First-principles data

Q: What does DFT-PBE give for HfSnO4 (space group C2/m, No. 12)?
A: The heat of formation is -2.50 eV/atom.